Relaxed structures from a DFT study of Ru on Ag's site at the 1/2⟨110⟩ edge dislocation in Ag (Fm-3m)

They can include metastable forms and reference structures, such as a clean host or a free molecule. Learned potentials proposed many of the starting structures, and made any amorphous part.

The defect in the dipole's cell (Ag743Ru), relaxed in PBEsol with the first 500 atoms held:
744
Lattice="44.7243 0 0 0.0742 28.0606 2.4825 0 0 9.93" pbc="T T T"
Ag 2.851 1.278 0.74
Ag 17.828 1.309 0.727
Ag 5.831 1.37 0.713
Ag 8.823 1.406 0.7
Ag 11.834 1.407 0.698
Ag 14.84 1.382 0.706
Ag 26.768 0.944 0.816
Ag 29.738 0.881 0.825
Ag 32.713 0.858 0.827
Ag 35.686 0.871 0.828
Ag 38.652 0.923 0.821
Ag 41.619 1.02 0.801
Ag 23.794 1.052 0.793
Ag 44.594 1.149 0.772
Ag 20.813 1.187 0.76
Ag 2.205 8.219 0.763
Ag 18.615 8.267 0.823
Ag 4.942 8.344 0.886
Ag 15.89 8.344 0.969
Ag 7.666 8.354 1.034
Ag 10.408 8.318 1.119
Ag 13.159 8.323 1.093
Ag 7.291 3.689 1.427
Ag 10.323 3.689 1.405
Ag 13.361 3.683 1.412
Ag 16.388 3.652 1.448
Ag 22.384 3.413 1.539
Ag 1.283 3.509 1.516
Ag 19.396 3.549 1.497
Ag 4.277 3.631 1.471
Ag 36.99 10.206 1.524
Ag 39.812 10.262 1.542
Ag 28.304 3.215 1.581
Ag 31.247 3.175 1.585
Ag 34.188 3.17 1.587
Ag 37.128 3.201 1.586
Ag 25.353 3.294 1.567
Ag 40.073 3.27 1.574
Ag 43.03 3.377 1.551
Ag 42.62 10.367 1.566
Ag 0.684 10.513 1.605
Ag 39.712 17.345 1.584
Ag 3.462 10.659 1.667
Ag 6.243 10.733 1.748
Ag 17.342 10.686 1.708
Ag 42.49 17.479 1.653
Ag 0.55 17.631 1.697
Ag 3.353 17.748 1.724
Ag 6.171 17.817 1.743
Ag 14.646 17.824 1.748
Ag 9.02 10.729 1.817
Ag 11.79 10.718 1.832
Ag 14.562 10.723 1.789
Ag 8.997 17.844 1.758
Ag 11.822 17.844 1.761
Ag 8.808 5.973 2.09
Ag 11.844 5.965 2.076
Ag 14.892 5.957 2.115
Ag 17.975 5.896 2.209
Ag 5.738 5.956 2.161
Ag 41.464 5.625 2.344
Ag 23.972 5.651 2.331
Ag 44.409 5.737 2.311
Ag 21.005 5.773 2.288
Ag 2.676 5.865 2.253
Ag 29.819 5.511 2.363
Ag 32.726 5.492 2.366
Ag 35.631 5.503 2.367
Ag 38.542 5.545 2.361
Ag 26.904 5.562 2.354
Ag 38.371 12.588 2.378
Ag 41.173 12.672 2.41
Ag 43.964 12.809 2.443
Ag 7.437 27.154 2.445
Ag 10.408 27.176 2.444
Ag 13.383 27.163 2.445
Ag 2.026 12.96 2.481
Ag 4.818 13.067 2.527
Ag 40.976 19.775 2.482
Ag 40.269 26.726 2.541
Ag 43.249 26.849 2.509
Ag 1.503 26.981 2.479
Ag 19.326 27.015 2.471
Ag 4.472 27.089 2.455
Ag 16.354 27.112 2.452
Ag 7.614 13.105 2.576
Ag 10.404 13.104 2.605
Ag 13.193 13.098 2.594
Ag 15.985 13.076 2.55
Ag 43.745 19.926 2.555
Ag 1.839 20.052 2.575
Ag 4.688 20.14 2.578
Ag 7.549 20.188 2.581
Ag 10.413 20.203 2.584
Ag 13.275 20.193 2.583
Ag 34.289 26.625 2.573
Ag 37.287 26.649 2.564
Ag 1.36 1.215 3.238
Ag 4.34 1.331 3.207
Ag 19.32 1.252 3.226
Ag 7.325 1.394 3.187
Ag 10.328 1.41 3.181
Ag 13.339 1.399 3.183
Ag 16.335 1.353 3.197
Ag 34.17 7.833 3.171
Ag 37.033 7.854 3.174
Ag 39.893 7.911 3.177
Ag 42.737 8.008 3.181
Ag 0.821 8.142 3.21
Ag 39.749 14.986 3.238
Ag 28.253 0.907 3.305
Ag 31.225 0.865 3.309
Ag 34.2 0.86 3.31
Ag 37.169 0.891 3.308
Ag 25.282 0.993 3.289
Ag 40.134 0.966 3.295
Ag 22.304 1.118 3.26
Ag 43.105 1.082 3.269
Ag 19.987 8.192 3.252
Ag 3.578 8.291 3.299
Ag 42.539 15.107 3.282
Ag 0.601 15.26 3.319
Ag 17.251 8.322 3.375
Ag 6.304 8.363 3.445
Ag 3.395 15.386 3.351
Ag 6.198 15.457 3.383
Ag 9.004 15.478 3.409
Ag 11.808 15.476 3.415
Ag 14.612 15.46 3.395
Ag 0.195 22.325 3.434
Ag 3.134 22.431 3.405
Ag 6.052 22.502 3.391
Ag 8.961 22.537 3.387
Ag 11.866 22.54 3.388
Ag 14.774 22.515 3.392
Ag 14.527 8.338 3.522
Ag 41.941 22.197 3.485
Ag 9.034 8.334 3.572
Ag 11.785 8.315 3.603
Ag 38.895 22.092 3.571
Ag 5.781 3.67 3.93
Ag 8.806 3.692 3.894
Ag 11.843 3.686 3.887
Ag 14.876 3.675 3.91
Ag 23.871 3.349 4.037
Ag 41.549 3.32 4.047
Ag 44.516 3.442 4.017
Ag 20.892 3.481 4.002
Ag 2.778 3.575 3.977
Ag 17.894 3.609 3.955
Ag 38.402 10.228 4.015
Ag 41.218 10.309 4.035
Ag 26.83 3.249 4.058
Ag 29.776 3.19 4.066
Ag 32.718 3.168 4.068
Ag 35.658 3.181 4.069
Ag 38.599 3.23 4.064
Ag 44.016 10.436 4.065
Ag 2.073 10.59 4.115
Ag 41.101 17.405 4.104
Ag 4.852 10.708 4.189
Ag 15.952 10.715 4.233
Ag 43.88 17.557 4.16
Ag 1.949 17.695 4.195
Ag 4.76 17.789 4.216
Ag 7.584 17.835 4.234
Ag 10.41 17.846 4.244
Ag 13.234 17.837 4.239
Ag 43.327 24.556 4.23
Ag 1.575 24.684 4.197
Ag 4.529 24.784 4.176
Ag 7.472 24.844 4.168
Ag 16.298 24.805 4.175
Ag 10.412 24.866 4.168
Ag 13.353 24.854 4.169
Ag 7.633 10.738 4.27
Ag 10.406 10.721 4.314
Ag 13.175 10.72 4.3
Ag 37.328 24.352 4.319
Ag 40.337 24.427 4.273
Ag 16.433 5.937 4.64
Ag 7.278 5.972 4.6
Ag 10.327 5.968 4.559
Ag 13.363 5.963 4.571
Ag 19.499 5.839 4.736
Ag 4.199 5.92 4.693
Ag 28.363 5.532 4.842
Ag 31.273 5.498 4.847
Ag 34.178 5.494 4.849
Ag 37.086 5.52 4.848
Ag 25.441 5.602 4.827
Ag 40.001 5.581 4.837
Ag 22.495 5.708 4.795
Ag 42.932 5.678 4.812
Ag 1.173 5.801 4.769
Ag 39.773 12.623 4.877
Ag 42.57 12.736 4.909
Ag 0.633 12.886 4.944
Ag 39.609 19.711 4.902
Ag 2.988 27.04 4.948
Ag 5.954 27.127 4.931
Ag 14.869 27.143 4.93
Ag 17.839 27.069 4.942
Ag 8.922 27.17 4.926
Ag 11.896 27.174 4.927
Ag 3.421 13.022 4.986
Ag 6.216 13.094 5.035
Ag 42.354 19.851 5.01
Ag 38.779 26.68 5.037
Ag 41.759 26.784 5.008
Ag 44.739 26.916 4.976
Ag 20.815 26.952 4.968
Ag 9.01 13.107 5.078
Ag 11.798 13.101 5.087
Ag 14.588 13.092 5.058
Ag 0.425 19.994 5.052
Ag 3.261 20.101 5.06
Ag 6.118 20.168 5.062
Ag 8.981 20.199 5.065
Ag 11.844 20.201 5.067
Ag 14.705 20.178 5.064
Ag 35.791 26.632 5.053
Ag 44.594 1.149 5.736
Ag 20.813 1.187 5.725
Ag 2.851 1.278 5.705
Ag 17.828 1.309 5.692
Ag 5.831 1.37 5.678
Ag 8.823 1.406 5.665
Ag 11.834 1.407 5.663
Ag 14.84 1.382 5.671
Ag 35.602 7.84 5.655
Ag 38.464 7.878 5.658
Ag 41.318 7.954 5.66
Ag 44.147 8.07 5.673
Ag 2.206 8.219 5.728
Ag 41.145 15.039 5.744
Ag 26.768 0.944 5.781
Ag 29.738 0.881 5.79
Ag 32.713 0.858 5.792
Ag 35.686 0.87 5.793
Ag 38.651 0.923 5.786
Ag 41.619 1.02 5.766
Ag 23.794 1.052 5.758
Ag 18.615 8.267 5.788
Ag 43.932 15.184 5.784
Ag 1.997 15.329 5.818
Ag 4.796 15.429 5.849
Ag 4.942 8.344 5.851
Ag 15.89 8.344 5.934
Ag 7.601 15.472 5.88
Ag 10.407 15.479 5.898
Ag 13.21 15.471 5.89
Ag 43.437 22.262 5.939
Ag 1.668 22.382 5.9
Ag 4.594 22.471 5.879
Ag 7.507 22.523 5.871
Ag 10.414 22.542 5.87
Ag 13.32 22.531 5.872
Ag 16.231 22.489 5.879
Ag 7.666 8.354 5.999
Ag 40.428 22.137 6.005
Ag 10.408 8.318 6.084
Ag 13.159 8.323 6.058
Ag 4.277 3.631 6.436
Ag 7.291 3.689 6.392
Ag 10.324 3.689 6.37
Ag 13.361 3.683 6.378
Ag 16.388 3.652 6.413
Ag 28.304 3.215 6.546
Ag 25.353 3.294 6.532
Ag 40.073 3.27 6.54
Ag 22.384 3.413 6.504
Ag 43.03 3.377 6.516
Ag 1.283 3.509 6.481
Ag 19.396 3.549 6.462
Ag 36.99 10.206 6.489
Ag 39.812 10.262 6.507
Ag 42.62 10.367 6.531
Ag 39.712 17.345 6.549
Ag 31.247 3.175 6.55
Ag 34.188 3.17 6.552
Ag 37.128 3.201 6.55
Ag 0.684 10.512 6.57
Ag 3.462 10.659 6.632
Ag 42.49 17.479 6.618
Ag 8.942 24.859 6.65
Ag 6.243 10.733 6.713
Ag 17.343 10.687 6.673
Ag 0.55 17.631 6.662
Ag 3.353 17.748 6.689
Ag 6.171 17.817 6.708
Ag 8.997 17.844 6.723
Ag 11.822 17.844 6.725
Ag 14.646 17.824 6.713
Ag 41.834 24.489 6.733
Ag 0.092 24.622 6.695
Ag 3.054 24.738 6.667
Ag 6.001 24.819 6.653
Ag 14.825 24.834 6.654
Ag 17.773 24.765 6.664
Ag 11.883 24.864 6.651
Ag 9.02 10.73 6.781
Ag 11.79 10.718 6.797
Ag 14.563 10.723 6.754
Ag 38.835 24.379 6.779
Ag 11.843 5.965 7.041
Ag 5.738 5.956 7.126
Ag 8.807 5.973 7.055
Ag 14.893 5.957 7.08
Ag 2.676 5.865 7.218
Ag 17.974 5.896 7.174
Ag 29.819 5.511 7.328
Ag 32.726 5.492 7.331
Ag 35.631 5.503 7.332
Ag 38.542 5.546 7.326
Ag 26.904 5.562 7.319
Ag 41.464 5.625 7.309
Ag 23.972 5.651 7.296
Ag 44.409 5.737 7.276
Ag 21.005 5.773 7.252
Ag 38.371 12.589 7.343
Ag 41.173 12.673 7.375
Ag 43.964 12.809 7.408
Ag 2.026 12.96 7.446
Ag 40.976 19.775 7.447
Ag 1.503 26.981 7.444
Ag 19.326 27.015 7.436
Ag 4.472 27.089 7.42
Ag 16.354 27.112 7.416
Ag 7.437 27.154 7.41
Ag 10.408 27.176 7.409
Ag 13.383 27.163 7.411
Ag 4.818 13.067 7.492
Ag 7.614 13.105 7.541
Ag 15.985 13.076 7.515
Ag 43.745 19.926 7.52
Ag 1.839 20.052 7.54
Ag 4.688 20.14 7.543
Ag 7.549 20.188 7.546
Ag 10.413 20.203 7.549
Ag 13.275 20.193 7.548
Ag 34.289 26.625 7.538
Ag 37.287 26.649 7.529
Ag 40.269 26.726 7.506
Ag 43.249 26.849 7.474
Ag 10.404 13.104 7.57
Ag 13.192 13.098 7.559
Ag 10.327 1.41 8.146
Ag 13.339 1.398 8.148
Ag 34.17 7.833 8.136
Ag 37.033 7.854 8.139
Ag 39.893 7.911 8.141
Ag 42.737 8.008 8.146
Ag 22.304 1.118 8.225
Ag 43.105 1.082 8.234
Ag 1.36 1.215 8.203
Ag 4.34 1.331 8.172
Ag 19.32 1.252 8.191
Ag 7.325 1.394 8.152
Ag 16.335 1.353 8.162
Ag 0.821 8.142 8.175
Ag 19.987 8.192 8.217
Ag 39.749 14.986 8.203
Ag 42.539 15.107 8.247
Ag 28.253 0.907 8.27
Ag 31.225 0.865 8.274
Ag 34.2 0.86 8.275
Ag 37.169 0.891 8.273
Ag 25.282 0.993 8.254
Ag 40.134 0.966 8.26
Ag 3.578 8.291 8.264
Ag 17.251 8.322 8.34
Ag 0.601 15.26 8.284
Ag 3.395 15.386 8.316
Ag 6.198 15.457 8.348
Ag 6.304 8.363 8.41
Ag 9.004 15.478 8.374
Ag 11.808 15.476 8.38
Ag 14.612 15.46 8.36
Ag 41.941 22.198 8.45
Ag 0.196 22.325 8.399
Ag 3.134 22.43 8.37
Ag 6.052 22.502 8.356
Ag 8.961 22.537 8.352
Ag 11.866 22.54 8.353
Ag 14.774 22.515 8.357
Ag 9.034 8.333 8.537
Ag 14.527 8.338 8.487
Ag 38.895 22.092 8.536
Ag 11.785 8.315 8.568
Ag 2.778 3.575 8.942
Ag 17.894 3.609 8.92
Ag 5.782 3.67 8.895
Ag 8.805 3.692 8.86
Ag 11.843 3.686 8.852
Ag 14.877 3.675 8.874
Ag 26.83 3.249 9.023
Ag 29.776 3.19 9.031
Ag 32.718 3.168 9.033
Ag 35.658 3.181 9.034
Ag 38.599 3.23 9.029
Ag 23.871 3.349 9.002
Ag 41.55 3.319 9.012
Ag 44.516 3.442 8.982
Ag 20.893 3.481 8.967
Ag 38.402 10.228 8.98
Ag 41.218 10.309 9
Ag 44.016 10.436 9.03
Ag 2.073 10.59 9.08
Ag 41.101 17.405 9.068
Ag 43.88 17.557 9.124
Ag 4.529 24.783 9.141
Ag 7.472 24.844 9.133
Ag 16.298 24.805 9.14
Ag 10.413 24.866 9.133
Ag 13.353 24.854 9.134
Ag 4.852 10.708 9.154
Ag 7.633 10.737 9.235
Ag 15.952 10.715 9.198
Ag 1.949 17.695 9.159
Ag 4.761 17.789 9.18
Ag 7.584 17.835 9.198
Ag 10.41 17.847 9.208
Ag 13.234 17.837 9.203
Ag 40.337 24.427 9.238
Ag 43.327 24.556 9.195
Ag 1.575 24.684 9.162
Ag 10.405 10.721 9.279
Ag 13.175 10.721 9.265
Ag 37.328 24.352 9.284
Ag 10.328 5.968 9.524
Ag 13.363 5.963 9.535
Ag 16.434 5.937 9.606
Ag 7.278 5.973 9.566
Ag 1.173 5.801 9.734
Ag 19.5 5.839 9.701
Ag 4.199 5.92 9.658
Ag 28.363 5.532 9.807
Ag 31.273 5.498 9.812
Ag 34.178 5.494 9.814
Ag 37.086 5.52 9.813
Ag 25.441 5.602 9.792
Ag 40.001 5.581 9.802
Ag 22.495 5.708 9.76
Ag 42.932 5.678 9.777
Ag 39.773 12.623 9.842
Ag 42.57 12.736 9.874
Ag 0.633 12.886 9.909
Ag 39.609 19.711 9.866
Ag 44.739 26.916 9.94
Ag 2.988 27.04 9.912
Ag 20.815 26.952 9.932
Ag 5.954 27.127 9.895
Ag 14.869 27.143 9.894
Ag 17.839 27.069 9.906
Ag 8.921 27.17 9.89
Ag 11.896 27.174 9.892
Ag 3.421 13.022 9.951
Ag 6.216 13.094 10
Ag 9.01 13.106 10.043
Ag 14.588 13.092 10.023
Ag 42.354 19.851 9.974
Ag 0.425 19.994 10.016
Ag 3.261 20.101 10.024
Ag 6.118 20.168 10.026
Ag 8.981 20.199 10.029
Ag 11.844 20.201 10.031
Ag 14.705 20.178 10.028
Ag 35.791 26.632 10.017
Ag 38.779 26.68 10.001
Ag 41.759 26.784 9.972
Ag 11.798 13.101 10.052
Ag 35.602 7.84 10.62
Ag 38.464 7.878 10.623
Ag 41.318 7.954 10.625
Ag 44.147 8.07 10.638
Ag 41.145 15.039 10.708
Ag 43.932 15.184 10.748
Ag 1.997 15.329 10.782
Ag 4.796 15.429 10.813
Ag 7.601 15.472 10.844
Ag 4.595 22.471 10.843
Ag 7.507 22.523 10.835
Ag 10.414 22.542 10.834
Ag 13.32 22.531 10.836
Ag 16.231 22.489 10.843
Ag 10.406 15.479 10.862
Ag 13.21 15.471 10.854
Ag 43.437 22.262 10.903
Ag 1.668 22.382 10.864
Ag 40.428 22.137 10.969
Ag 3.054 24.739 11.631
Ag 6.002 24.819 11.617
Ag 14.825 24.834 11.618
Ag 17.773 24.765 11.628
Ag 8.943 24.859 11.614
Ag 11.883 24.864 11.615
Ag 38.835 24.379 11.743
Ag 41.834 24.489 11.697
Ag 0.092 24.622 11.659
Ag 21.37 8.112 0.734
Ag 28.516 10.226 1.526
Ag 31.34 10.193 1.512
Ag 34.164 10.189 1.512
Ag 25.703 10.295 1.55
Ag 22.902 10.407 1.584
Ag 20.121 10.563 1.636
Ag 25.851 17.372 1.562
Ag 23.068 17.514 1.65
Ag 20.278 17.664 1.698
Ag 17.469 17.768 1.726
Ag 30.028 19.7 2.214
Ag 32.774 19.718 2.153
Ag 35.521 19.693 2.204
Ag 29.958 12.57 2.35
Ag 32.761 12.557 2.338
Ag 35.566 12.558 2.35
Ag 38.247 19.675 2.344
Ag 27.154 12.624 2.376
Ag 24.356 12.709 2.419
Ag 27.306 19.696 2.367
Ag 21.568 12.855 2.459
Ag 18.779 12.996 2.501
Ag 24.582 19.801 2.493
Ag 25.292 26.752 2.535
Ag 22.306 26.884 2.501
Ag 21.809 19.958 2.552
Ag 18.987 20.078 2.572
Ag 16.136 20.154 2.578
Ag 31.276 26.629 2.574
Ag 28.273 26.664 2.562
Ag 31.307 7.838 3.171
Ag 25.595 7.935 3.178
Ag 28.447 7.868 3.172
Ag 22.768 8.043 3.196
Ag 31.373 14.935 3.154
Ag 34.161 14.929 3.154
Ag 36.953 14.933 3.188
Ag 25.789 15.019 3.234
Ag 28.581 14.955 3.181
Ag 23.002 15.148 3.288
Ag 20.213 15.298 3.327
Ag 17.416 15.407 3.361
Ag 20.63 22.356 3.429
Ag 17.692 22.454 3.402
Ag 23.607 22.23 3.476
Ag 26.647 22.111 3.568
Ag 29.725 22.067 3.66
Ag 32.775 22.068 3.682
Ag 35.817 22.061 3.654
Ag 32.767 17.316 3.921
Ag 35.54 17.301 3.949
Ag 29.926 10.207 4
Ag 32.751 10.19 3.993
Ag 35.577 10.194 3.999
Ag 24.301 10.345 4.048
Ag 27.108 10.253 4.018
Ag 27.224 17.331 4.031
Ag 29.995 17.309 3.953
Ag 38.32 17.309 4.024
Ag 21.512 10.485 4.09
Ag 24.455 17.438 4.106
Ag 18.733 10.634 4.152
Ag 21.673 17.594 4.161
Ag 18.874 17.723 4.195
Ag 16.059 17.801 4.221
Ag 22.226 24.589 4.222
Ag 19.252 24.715 4.191
Ag 31.255 24.344 4.348
Ag 34.298 24.344 4.348
Ag 28.224 24.366 4.319
Ag 25.216 24.456 4.268
Ag 34.151 19.711 4.646
Ag 31.399 19.713 4.651
Ag 28.555 12.588 4.845
Ag 31.358 12.561 4.825
Ag 34.162 12.556 4.823
Ag 36.968 12.568 4.846
Ag 28.667 19.679 4.77
Ag 36.886 19.674 4.752
Ag 25.754 12.655 4.882
Ag 22.962 12.779 4.924
Ag 25.949 19.736 4.925
Ag 20.175 12.931 4.961
Ag 17.384 13.046 5.008
Ag 23.2 19.887 5.012
Ag 20.402 20.025 5.048
Ag 26.782 26.701 5.035
Ag 23.798 26.818 5
Ag 17.563 20.122 5.059
Ag 29.772 26.641 5.052
Ag 32.781 26.623 5.056
Ag 29.974 14.941 5.649
Ag 32.764 14.933 5.631
Ag 35.556 14.928 5.65
Ag 32.739 7.833 5.652
Ag 27.019 7.897 5.657
Ag 29.876 7.851 5.653
Ag 24.178 7.985 5.666
Ag 21.371 8.115 5.698
Ag 27.185 14.971 5.689
Ag 38.351 14.951 5.695
Ag 24.397 15.077 5.748
Ag 21.61 15.226 5.789
Ag 18.816 15.36 5.827
Ag 16.015 15.44 5.861
Ag 22.111 22.296 5.932
Ag 19.157 22.41 5.896
Ag 25.114 22.17 6
Ag 28.177 22.068 6.105
Ag 37.352 22.067 6.101
Ag 31.251 22.066 6.159
Ag 34.293 22.064 6.158
Ag 31.38 17.315 6.415
Ag 34.152 17.31 6.409
Ag 28.516 10.227 6.491
Ag 31.338 10.195 6.479
Ag 34.164 10.19 6.477
Ag 25.703 10.295 6.516
Ag 28.601 17.306 6.498
Ag 36.928 17.297 6.466
Ag 22.904 10.41 6.551
Ag 20.122 10.564 6.6
Ag 25.842 17.368 6.576
Ag 23.064 17.519 6.621
Ag 20.276 17.665 6.663
Ag 17.469 17.768 6.692
Ag 23.716 24.524 6.728
Ag 20.736 24.656 6.687
Ag 29.735 24.344 6.819
Ag 32.776 24.344 6.833
Ag 35.816 24.342 6.819
Ag 26.719 24.396 6.779
Ag 32.775 19.718 7.116
Ag 30.033 19.702 7.177
Ag 35.521 19.691 7.171
Ag 27.155 12.623 7.348
Ag 29.953 12.58 7.318
Ag 32.759 12.558 7.303
Ag 35.564 12.559 7.315
Ag 27.308 19.658 7.347
Ag 38.247 19.675 7.309
Ag 24.362 12.72 7.388
Ag 21.57 12.856 7.424
Ag 18.781 12.998 7.466
Ag 24.577 19.813 7.453
Ag 21.807 19.961 7.52
Ag 18.986 20.079 7.537
Ag 16.135 20.155 7.544
Ag 31.274 26.627 7.538
Ag 28.275 26.662 7.528
Ag 25.291 26.751 7.502
Ag 22.305 26.886 7.467
Ag 31.307 7.838 8.136
Ag 25.596 7.937 8.143
Ag 28.446 7.87 8.138
Ag 31.366 14.938 8.12
Ag 34.157 14.93 8.117
Ag 22.769 8.044 8.161
Ag 36.952 14.933 8.154
Ag 25.8 15.043 8.21
Ag 28.57 14.979 8.161
Ag 23.006 15.149 8.253
Ag 20.217 15.299 8.29
Ag 17.417 15.408 8.327
Ag 23.602 22.233 8.445
Ag 20.627 22.358 8.393
Ag 17.691 22.454 8.368
Ag 26.648 22.095 8.533
Ag 29.731 22.063 8.628
Ag 32.771 22.066 8.645
Ag 35.816 22.06 8.621
Ag 29.982 17.311 8.921
Ag 32.765 17.315 8.886
Ag 35.541 17.3 8.914
Ag 29.926 10.209 8.965
Ag 32.752 10.189 8.957
Ag 35.578 10.193 8.964
Ag 24.302 10.348 9.013
Ag 27.108 10.258 8.985
Ru 27.226 17.332 8.994
Ag 38.322 17.309 8.989
Ag 21.511 10.483 9.055
Ag 18.733 10.634 9.116
Ag 24.469 17.434 9.067
Ag 21.675 17.594 9.125
Ag 18.873 17.723 9.161
Ag 16.057 17.802 9.185
Ag 25.22 24.447 9.234
Ag 22.223 24.591 9.189
Ag 19.251 24.716 9.157
Ag 31.258 24.348 9.313
Ag 34.296 24.342 9.311
Ag 28.224 24.359 9.282
Ag 31.394 19.714 9.616
Ag 34.146 19.708 9.612
Ag 28.658 19.655 9.729
Ag 36.884 19.673 9.716
Ag 28.555 12.596 9.812
Ag 31.36 12.561 9.788
Ag 34.164 12.555 9.789
Ag 36.969 12.568 9.81
Ag 25.756 12.666 9.848
Ag 22.961 12.777 9.886
Ag 20.174 12.93 9.927
Ag 25.956 19.703 9.873
Ag 17.383 13.045 9.972
Ag 23.209 19.885 9.976
Ag 20.406 20.024 10.014
Ag 17.565 20.122 10.023
Ag 29.77 26.639 10.016
Ag 32.783 26.625 10.021
Ag 26.782 26.699 9.999
Ag 23.8 26.814 9.965
Ag 32.739 7.831 10.617
Ag 27.019 7.899 10.622
Ag 29.876 7.851 10.618
Ag 24.178 7.986 10.631
Ag 29.983 14.936 10.618
Ag 32.768 14.932 10.594
Ag 35.556 14.927 10.614
Ag 27.188 15.005 10.642
Ag 38.352 14.95 10.66
Ag 24.391 15.071 10.715
Ag 21.608 15.225 10.755
Ag 16.014 15.44 10.826
Ag 18.817 15.36 10.79
Ag 22.11 22.294 10.897
Ag 19.158 22.409 10.861
Ag 25.12 22.149 10.959
Ag 28.202 22.074 11.065
Ag 31.253 22.066 11.125
Ag 34.29 22.063 11.121
Ag 37.353 22.066 11.066
Ag 28.607 17.319 11.412
Ag 31.382 17.315 11.375
Ag 34.153 17.31 11.376
Ag 36.928 17.297 11.43
Ag 26.719 24.391 11.741
Ag 23.72 24.519 11.689
Ag 20.736 24.655 11.653
Ag 32.776 24.344 11.798
Ag 35.815 24.342 11.783
Ag 29.739 24.353 11.786
